DFT results

According to MS2, AlScYN3 (C2/m, monoclinic) has a mean electron effective mass of 0.32 electron masses.
At the PBE level, Cd2ZnSSe2 (I-4m2) shows a mean electron effective mass of 0.08 electron masses.
When ZnO (P63mc) is measured, the electron mass is 0.27 m_e (mean value). According to WC, wurtzite ZnO has a mean electron effective mass of 0.13 electron masses.
According to PBEsol, TiGeSiO6 (P2, monoclinic) ((001) in-plane biaxial strain of -2%) has a mean electron effective mass of 2.81 electron masses.
According to LDA, cubic perovskite MgNaF3 has a mean electron effective mass of 0.54 electron masses.
According to PBEsol, ordered Sn0.25Ge0.25Si0.5O2 (Pmmm, orthorhombic) (uniaxially strained by +1.6% along [010]) has a mean electron effective mass of 0.29 electron masses.
At the PBE level, ordered In0.75Al0.25P0.5As0.5 (R3m, rhombohedral) shows a mean electron effective mass of 0.03 electron masses.
At the r2SCAN level, ScTaO4 (I-4m2) (-1.5% uniaxial strain along [100]) (remark: doubtful) shows a mean electron effective mass of 0.52 electron masses.
According to PBEsol+U, SrCaTi2O6 (P4/mmm) has a mean electron effective mass of 0.58 electron masses.
According to vdW-DF-cx, NbTaO5 (Cmcm, orthorhombic) has a mean electron effective mass of 0.38 electron masses.
At the mBJ level, HfZrGe2O8 (I-4) (+1.5% biaxial strain in the (001) plane) shows a mean electron effective mass of 1.76 electron masses.
According to RPBE, ordered LiGaSi0.5Ge1.5O6 (P1, triclinic) has a mean electron effective mass of 0.38 electron masses.